Formula, Symmetry, System, Functional, Magnetization M [Bohr magnetons per atom]
tetragonal CeAlSn, "I4₁md, tetragonal", (001) plane strained biaxially by -2.4%, vdW-DF-cx, 0.32